DFT results

PBEsol (partly with r2SCAN force constants) + T-matrix and Boltzmann transport gives a substitutional N impurity at the Te site (N(Te)) in zinc telluride [F-43m] (defects of charge -1 at 1 × 10²⁰ cm⁻³, no scattering by free electrons or holes) (remark: the same calculation in r2SCAN missed its lab check on dopants that give free carriers; the defect's scattering is probably a little low) a κ_L (300 K, defect IFC perturbation only) of 15.7 W m⁻¹ K⁻¹.
HSE06 (partly with r2SCAN force constants) + T-matrix and Boltzmann transport gives a substitutional Co impurity at the Hf site (Co(Hf)) in monoclinic hafnium(IV) oxide (charge state -2, 3 unpaired electrons, free-carrier scattering neglected, defect concentration 1 × 10²⁰ cm⁻³, directionally averaged) (remark: the same calculation in r2SCAN missed its lab check on dopants that give free carriers; leaves out scattering by the defect's spin or reorientation; the host's anharmonic force constants fit less well than usual) a lattice thermal conductivity κ_L at 300 K in the mass-only approximation for defect scattering of 12.4 W m⁻¹ K⁻¹.
r2SCAN + T-matrix and Boltzmann transport predicts that the B interstitial (B(i)) in diamond-cubic germanium [Fd-3m] (defects of charge -1 at 1 × 10²⁰ cm⁻³, no scattering by free electrons or holes) (remark: this method missed its lab check on dopants that give free carriers; rough, as its electronic state depends on the k-points) has a κ_lat at 300 K with defect-induced IFC changes alone (defect mass set to zero) of 28.2 W m⁻¹ K⁻¹.
HSE06 (partly with r2SCAN force constants) + T-matrix and Boltzmann transport gives a Te substitutional (Te(Si)) in diamond cubic elemental silicon [Fd-3m] (uncharged) (remark: the same calculation in r2SCAN missed its lab check; rough, as its electronic state depends on the k-points; the force constants are rough) a 300 K lattice thermal conductivity at a defect density of 1E17 cm-3 of 172 W m⁻¹ K⁻¹, a lattice thermal conductivity at 300 K for a defect concentration of 1 × 10¹⁸ cm⁻³ of 162 W m⁻¹ K⁻¹, a κ_lat(300 K) at a defect concentration of 1×10¹⁹ cm⁻³ of 125 W m⁻¹ K⁻¹ and a lattice thermal conductivity (LTC) with 1 × 10^20 defects/cm^3 at T = 300 K of 59.6 W m⁻¹ K⁻¹.
r2SCAN + T-matrix and Boltzmann transport gives Ir on C's site in 4H-SiC [P63mc] (4H polytype, quasi-cubic (k) C site, charge -1, Ir relaxed off the site, no free-carrier scattering, averaged over directions) (remark: this method missed its lab check on dopants that give free carriers; the defect's scattering is probably a little low) a 300 K lattice thermal conductivity at a defect density of 1E17 cm-3 of 421 W m⁻¹ K⁻¹, a lattice thermal conductivity at 300 K for a defect concentration of 1 × 10¹⁸ cm⁻³ of 382 W m⁻¹ K⁻¹, a κ_lat(300 K) at a defect concentration of 1×10¹⁹ cm⁻³ of 272 W m⁻¹ K⁻¹ and a lattice thermal conductivity (LTC) with 1 × 10^20 defects/cm^3 at T = 300 K of 112 W m⁻¹ K⁻¹.
r2SCAN + T-matrix and Boltzmann transport predicts that a substitutional Bi impurity at the Ga site (Bi(Ga)) in wurtzite gallium mononitride [P63mc] (defects of charge +2 at 1 × 10²⁰ cm⁻³, no scattering by free electrons or holes) (remark: this method missed its lab check on dopants that give free carriers; the defect's scattering is probably a little low) has a κ_lat perpendicular to c at 300 K of 90.8 W m⁻¹ K⁻¹ and a lattice thermal conductivity along the c axis at 300 K of 88.2 W m⁻¹ K⁻¹.
r2SCAN + T-matrix and Boltzmann transport predicts that a substitutional Be impurity at the Sn site (Be(Sn)) in rutile tin(IV) oxide [P42/mnm] (off-centre Be configuration, q = -2, n_def = 1 × 10^20 cm^-3, phonon–electron scattering omitted, directional avg.) (remark: this method missed its lab check on dopants that give free carriers; the defect's scattering is probably a little low) has a κ_L (300 K, defect IFC perturbation only) of 25.7 W m⁻¹ K⁻¹.
HSE06 (partly with r2SCAN force constants) + T-matrix and Boltzmann transport predicts that a substitutional Fe impurity at the Zr site (Fe(Zr)) in monoclinic zirconium(IV) oxide [P21/c] (orientation-averaged, defect charge -1, spin moment 5 μ_B, neglecting scattering by free electrons and holes) (remark: the same calculation in r2SCAN missed its lab check on dopants that give free carriers; the defect's scattering is probably a little low; leaves out scattering by the defect's spin or reorientation; the host's anharmonic force constants fit less well than usual) has a 300 K lattice thermal conductivity at a defect density of 1E17 cm-3 of 10.6 W m⁻¹ K⁻¹, a lattice thermal conductivity at 300 K for a defect concentration of 1 × 10¹⁸ cm⁻³ of 10.6 W m⁻¹ K⁻¹, a κ_lat(300 K) at a defect concentration of 1×10¹⁹ cm⁻³ of 10.4 W m⁻¹ K⁻¹, a lattice thermal conductivity (LTC) with 1 × 10^20 defects/cm^3 at T = 300 K of 9.17 W m⁻¹ K⁻¹ and a κ_L at 300 K with 1 × 10²¹ defects/cm³ of 5.60 W m⁻¹ K⁻¹.
PBEsol (partly with r2SCAN force constants) + T-matrix and Boltzmann transport predicts that Rh on Zn's site in wurtzite ZnO [P63mc] (neutral, 3 unpaired electrons, 1e20 defects/cm³, averaged over directions) (remark: the same calculation in r2SCAN missed its lab check; leaves out scattering by the defect's spin or reorientation) has a lattice thermal conductivity κ_L at 300 K in the mass-only approximation for defect scattering of 42.1 W m⁻¹ K⁻¹ and a κ_L (300 K, defect IFC perturbation only) of 29.4 W m⁻¹ K⁻¹.
PBEsol (partly with r2SCAN force constants) + T-matrix and Boltzmann transport predicts that a substitutional Pb impurity at the In site (Pb(In)) in cubic diindium trioxide (indium site of C2 point symmetry, charge q = +1, scattering from mobile carriers omitted) (remark: the same calculation in r2SCAN missed its lab check on dopants that give free carriers; the defect's scattering is probably a little low) has a 300 K lattice thermal conductivity at a defect density of 1E17 cm-3 of 12.8 W m⁻¹ K⁻¹, a lattice thermal conductivity at 300 K for a defect concentration of 1 × 10¹⁸ cm⁻³ of 12.8 W m⁻¹ K⁻¹, a κ_lat(300 K) at a defect concentration of 1×10¹⁹ cm⁻³ of 12.7 W m⁻¹ K⁻¹, a lattice thermal conductivity (LTC) with 1 × 10^20 defects/cm^3 at T = 300 K of 11.8 W m⁻¹ K⁻¹ and a κ_L at 300 K with 1 × 10²¹ defects/cm³ of 8.52 W m⁻¹ K⁻¹.
PBEsol (partly with r2SCAN force constants) + T-matrix and Boltzmann transport predicts that Cr on In's site in zinc-blende InP [F-43m] (neutral, 3 unpaired electrons) (remark: the same calculation in r2SCAN missed its lab check; leaves out scattering by the defect's spin or reorientation; rough, as it's largely extrapolated to long waves; rough, as its electronic state depends on the k-points; sensitive to a small gap between the defect's levels) has a κ_L at 300 K with 1 × 10²¹ defects/cm³ of 3.01 W m⁻¹ K⁻¹.
PBEsol (partly with r2SCAN force constants) + T-matrix and Boltzmann transport predicts that a substitutional S impurity at the O site (S(O)) in alpha-gallium sesquioxide [R-3c] (neutral defects, 1 × 10²⁰ cm⁻³, directionally averaged) (remark: the same calculation in r2SCAN missed its lab check) has a lattice thermal conductivity κ_L at 300 K in the mass-only approximation for defect scattering of 15.2 W m⁻¹ K⁻¹ and a κ_L (300 K, defect IFC perturbation only) of 13.8 W m⁻¹ K⁻¹.
PBEsol (partly with r2SCAN force constants) + T-matrix and Boltzmann transport predicts that interstitial Mg in zinc-blende GaSb [F-43m] (charge +2, no free-carrier scattering, 1e20 defects/cm³) (remark: the same calculation in r2SCAN missed its lab check on dopants that give free carriers; the defect's scattering is probably a little low; the host's gap nearly or wholly closes in this functional) has a lattice contribution to thermal conductivity at 300 K including boundary scattering with L_b = 20 nm of 3.35 W m⁻¹ K⁻¹, a lattice contribution to thermal conductivity at 300 K including boundary scattering with L_b = 100 nm of 7.04 W m⁻¹ K⁻¹ and a lattice contribution to thermal conductivity at 300 K including boundary scattering with L_b = 1000 nm of 14.6 W m⁻¹ K⁻¹.
HSE06 (partly with r2SCAN force constants) + T-matrix and Boltzmann transport predicts that a substitutional W impurity at the Al site (W(Al)) in wurtzite aluminium nitride [P63mc] (charge state +2, 1 unpaired electron, free-carrier scattering neglected, defect concentration 1 × 10²⁰ cm⁻³) (remark: the same calculation in r2SCAN missed its lab check on dopants that give free carriers; the defect's scattering is probably a little low; leaves out scattering by the defect's spin or reorientation; from a small supercell, whose images affect the defect strongly; the force constants are rough) has a κ_lat perpendicular to c at 300 K of 88.8 W m⁻¹ K⁻¹ and a lattice thermal conductivity along the c axis at 300 K of 94.6 W m⁻¹ K⁻¹.
r2SCAN + T-matrix and Boltzmann transport predicts that a substitutional Rh impurity at the In site (Rh(In)) in IGZO [R3m] (ordered cell, neutral defect density 1e20 cm⁻³) (remark: this method missed its lab check; the real, disordered material conducts heat much less well) has a κ_lat perpendicular to c at 300 K of 25.9 W m⁻¹ K⁻¹ and a lattice thermal conductivity along the c axis at 300 K of 16.7 W m⁻¹ K⁻¹.
HSE06 (partly with r2SCAN force constants) + T-matrix and Boltzmann transport predicts that a substitutional C impurity at the Se site (C(Se)) in cubic zinc monoselenide (defects of charge -2 at 1 × 10²⁰ cm⁻³, no scattering by free electrons or holes) (remark: the same calculation in r2SCAN missed its lab check on dopants that give free carriers; the defect's scattering is probably a little low) has a lattice contribution to thermal conductivity at 300 K including boundary scattering with L_b = 20 nm of 3.24 W m⁻¹ K⁻¹, a lattice contribution to thermal conductivity at 300 K including boundary scattering with L_b = 100 nm of 6.08 W m⁻¹ K⁻¹ and a lattice contribution to thermal conductivity at 300 K including boundary scattering with L_b = 1000 nm of 10.1 W m⁻¹ K⁻¹.